First-principles data

Crystal & Space group & System & Method & Result & expt. \\
\hline
lithium nitridoferrate(II) & No. 71 & - & MACE-MPA-0 (machine-learned potential) & formation energy from the elements -0.31 eV per atom & - \\
CoNi$_{2}$Al & No. 123 & - & PBEsol & formation energy from the elements -0.34 eV per atom & - \\
IrGe & No. 14 & - & HSE06 & calculated electronic band gap 0.00 eV & IrGe (B13, MnP type, Pnma): band gap 0 eV (a metal, no gap) \\
CaHfPb$_{2}$O$_{6}$ & No. 99 & - & r²SCAN & average electron effective mass 0.28 m₀ & - \\
SiGeO4 & I-4 & +5.4% shear strain between [100] and [001] & HSE06 & average nearest-neighbor distance 1.636 Å; min. Ge–1NN distance 1.728 Å; maximum distance from Ge to its first-shell neighbors 1.730 Å & - \\
CuNi$_{7}$Sn$_{8}$ & No. 164 & - & WC & D(E) averaged from about 0.4 eV below to about 0.4 eV above E$_{F}$ 0.478 states/eV per atom & - \\
anticotunnite lithium oxide & - & - & HSE06+BSE & exciton binding energy (lowest direct state) 0.943 eV; E$_{opt}$ (first bright exciton) 6.600 eV; refractive index at λ = 589 nm from the Bethe–Salpeter equation 1.803 & Li2O (Fm-3m): refractive index 1.64 (at 590 nm) \\
B$_{2}$NP & No. 31 & - & WC & average volume per atom 8.6 Å^3/atom & - \\
Sr3Hf2S7 & I4/mmm & on the lattice of Ba3Hf2S7 & r²SCAN & reciprocal of the direction-averaged inverse hole effective mass 0.798 m₀ & - \\
Ti$_{2}$V$_{2}$C$_{3}$ & No. 12 & - & GFN1-xTB (tight binding) & average volume per atom 10.0 Å^3/atom & - \\
In5AlSb6 & Pm & - & PET-MAD-S 1.6 (machine-learned potential) & arithmetic mean of the Voigt and Reuss shear moduli 21.15 GPa; Young's modulus (Voigt–Reuss–Hill average) 54.74 GPa; Voigt-Reuss-Hill Poisson ratio ν$_{VRH}$ 0.294; Vickers hardness H$_{V}$ from an empirical formula 3.193 GPa; aggregate compressional wave velocity V$_{P}$ 3.657 km/s; S-wave velocity of the polycrystalline material 1.975 km/s & - \\
Cu2SnS3 & P-3m1 & - & PBEsol & K$_{0}$ 96 GPa & - \\